First-principles data

[DFT (r2SCAN)] Ca2ThTeS3 (space group Amm2): density ρ = 4.377 g cm⁻³, mean nearest-neighbor separation = 2.856 Å, cell parameter a = 4.203 Å, unit-cell parameter b = 12.13 Å, c lattice constant = 7.978 Å, average distance from Te to its 4 nearest neighbors = 3.184 Å
[DFT (r2SCAN)] Cu₃BiS₄ (space group #121): density ρ = 5.424 g cm⁻³, mean nearest-neighbor separation = 2.321 Å, cell parameter a = 5.470 Å, c lattice constant = 10.80 Å, average of the 4 shortest interatomic distances from the Bi site = 2.626 Å
[DFT (r2SCAN)] Zr₃TiO₈ (space group #215), biaxially strained by -1.6% in the (001) plane: density ρ = 5.814 g cm⁻³, mean nearest-neighbor separation = 1.985 Å, shortest O nearest-neighbour distance = 1.851 Å, maximum first-shell bond length around oxygen = 2.131 Å, strain perpendicular to the (001) plane = 1.296 %
[DFT (r2SCAN)] Sr₂Zn₂OSe₂F₂ (space group #139): density ρ = 5.488 g cm⁻³, mean nearest-neighbor separation = 2.395 Å, cell parameter a = 4.094 Å, c lattice constant = 18.70 Å, average of the 4 shortest interatomic distances from the Sr site = 2.483 Å
[DFT (r2SCAN)] Ba4AsSbBr2 (space group P2/m): density ρ = 4.591 g cm⁻³, mean nearest-neighbor separation = 3.366 Å, cell parameter a = 8.355 Å, unit-cell parameter b = 4.901 Å, c lattice constant = 8.506 Å, β (conventional cell) = 109.9 deg
[DFT (r2SCAN)] Zr2AuAs4 (space group P-4m2): density ρ = 8.213 g cm⁻³, mean nearest-neighbor separation = 2.675 Å, cell parameter a = 3.770 Å, c lattice constant = 9.662 Å, average of the 4 shortest interatomic distances from the Au site = 2.586 Å
[DFT (PBEsol)] Mg6SSe5 (space group C2/m): density ρ = 4.013 g cm⁻³, mean nearest-neighbor separation = 2.667 Å, cell parameter a = 6.622 Å, unit-cell parameter b = 11.47 Å, c lattice constant = 6.620 Å, β (conventional cell) = 109.5 deg
[DFT (r2SCAN)] TaTi₂N₃ (space group #157): density ρ = 7.096 g cm⁻³, mean nearest-neighbor separation = 1.983 Å, cell parameter a = 5.563 Å, c lattice constant = 5.566 Å, average of the 4 shortest interatomic distances from the Ti site = 1.993 Å
[DFT (r2SCAN)] HgZn3S3Te (space group P3m1): density ρ = 5.589 g cm⁻³, mean nearest-neighbor separation = 2.413 Å, cell parameter a = 3.978 Å, c lattice constant = 13.46 Å, average of the 4 shortest interatomic distances from the Hg site = 2.695 Å
[DFT (r2SCAN)] SiSnO₄ (space group #65): density ρ = 5.923 g cm⁻³, mean nearest-neighbor separation = 1.833 Å, cell parameter a = 6.251 Å, unit-cell parameter b = 6.422 Å, c lattice constant = 2.945 Å, average of the 6 shortest interatomic distances from the Si site = 1.826 Å
[DFT (r2SCAN)] cubic boron phosphide, [110] axis strained uniaxially by -1%: density ρ = 3.005 g cm⁻³, mean nearest-neighbor separation = 1.953 Å, shortest P nearest-neighbour distance = 1.953 Å, maximum first-shell bond length around phosphorus = 1.962 Å, average transverse strain = 0.104 % [measured: unstrained BP (sphalerite, F-43m): density 2.9 g/cm³ (low-temperature form)]
[hybrid DFT (HSE06)] HgBe₃Te₄ (space group #38): density ρ = 6.025 g cm⁻³, mean nearest-neighbor separation = 2.491 Å, cell parameter a = 4.132 Å, unit-cell parameter b = 8.329 Å, c lattice constant = 11.82 Å, average of the 4 shortest interatomic distances from the Be site = 2.492 Å
[DFT (r2SCAN)] damiaoite (PtIn₂), [110] axis strained uniaxially by +0.75%: density ρ = 10.71 g cm⁻³, mean nearest-neighbor separation = 2.771 Å, shortest In nearest-neighbour distance = 2.771 Å, maximum first-shell bond length around indium = 2.780 Å, average transverse strain = -0.267 % [measured: unstrained PtIn2 (damiaoite, Fm-3m): density 10.94 g/cm³]
[DFT (r2SCAN)] L12 Ni3Sn (space group Pm-3m), +1.5% biaxial strain in the (001) plane: density ρ = 9.623 g cm⁻³, mean nearest-neighbor separation = 2.607 Å, shortest Ni nearest-neighbour distance = 2.607 Å, maximum first-shell bond length around nickel = 2.647 Å, strain perpendicular to the (001) plane = -1.588 %
[DFT (PBEsol)] EuZn2GaSi (space group I4mm): density ρ = 7.064 g cm⁻³, mean nearest-neighbor separation = 2.591 Å, cell parameter a = 4.125 Å, c lattice constant = 10.52 Å, average of the 16 shortest interatomic distances from the Eu site = 3.249 Å
[hybrid DFT (HSE06)] BaPb₃Se₄ (space group #65): density ρ = 7.165 g cm⁻³, mean nearest-neighbor separation = 3.114 Å, cell parameter a = 8.905 Å, unit-cell parameter b = 12.57 Å, c lattice constant = 4.450 Å, average of the 6 shortest interatomic distances from the Ba site = 3.208 Å